Computed values

| Formula | Space group | Case | Method | Remark | Result |
|---|---|---|---|---|---|
| Ba2Y2Ag2S2Te3Se | Cm, No. 8 | - | PET-OMAD-S (machine-learned potential) | - | average volume per atom 27.3 Å^3/atom |
| PtNi2Co3 | P4/mmm, No. 123 | - | EAM (force field) | without LO-TO splitting | ω_max(Γ) 304 cm⁻¹ |
| ZrNbSe4 | I-4m2, No. 119 | -1.5% uniaxial deformation along [001], cell otherwise fixed | LDA | - | calculated energy gap 0.00 eV |
| Mg7Se2Te5 | R3m, No. 160 | - | PBEsol | - | calculated energy gap 1.79 eV |
| Be2Si2P3Bi | C2, No. 5 | - | r2SCAN | - | direction-averaged hole mass mh (harmonic mean) 0.316 m_e |
| MgCdAs4 | F222, No. 22 | superlattice, 1/1 stacking | PBEsol | - | formation energy -0.17 eV per atom |
| ZrMoN2 | Pmmn, No. 59 | - | r2SCAN+D3(BJ) | - | calculated energy gap 0.00 eV |
| Fe5Pt | Cmmm, No. 65 | - | HSE06 | without LO-TO splitting | ω_max(Γ) 283 cm⁻¹ |
| CdBeZn2S4 | P3m1, No. 156 | +6.75% shear, axes [1-100] and [0001] | PBEsol+D3(BJ) | - | energy difference ΔE with respect to the unstrained lattice 6.471 meV per atom; shear stress τ 1.637 GPa |
| ε-Ti2N | P4_2/mnm, No. 136 | - | PET-OMat-S (machine-learned potential) | - | highest Gamma-point phonon wavenumber of the calculated cell 619.0 cm⁻¹ |
| Sc2PC | R-3m | - | r2SCAN | doubtful: two programs disagree under PBEsol | intraband plasma frequency ωp (E ∥ c) 1.678 eV; ρλ product along [001] 83.82 10⁻¹⁶ Ω m² |
| TaAl2 | P4/mmm, No. 123 | - | PET-OMat-S (machine-learned potential) | - | highest Gamma-point phonon wavenumber of the calculated cell 333.1 cm⁻¹ |
| GaAsO4 | I41/amd | - | PBEsol | doubtful: the cell is unstable against strain in DFT | elastic stiffness coefficient c11 167.4 GPa; elastic stiffness coefficient c12 198.0 GPa; elastic stiffness coefficient c13 143.4 GPa; elastic stiffness coefficient c33 347.1 GPa; elastic stiffness coefficient c44 7.63 GPa |
| Mn3ZnS2Te2 | Pm, No. 6 | +3.6% shear, axes [001] and [010] | r2SCAN | - | calculated energy gap 1.37 eV |
| Sc2Ti4O11 | C2/m | - | MACE-MPA-0 (machine-learned potential) | - | average volume per atom 12.2 Å^3/atom |
| BaCuInSn2 | Imm2, No. 44 | - | r2SCAN | - | formation energy -0.44 eV per atom |